Calculated properties

| Compound | Space group | Functional | Remark | Mixing enthalpy with respect to C222 In₃Ga₃P₂Sb₄ and C222 In₃Ga₃P₂As₄ [meV atom⁻¹] |
|---|---|---|---|---|
| Ga₃In₃P₂Sb₃As | P1 | BEEF-vdW | doubtful: it includes the strain energy of another functional's geometry | 6.619 |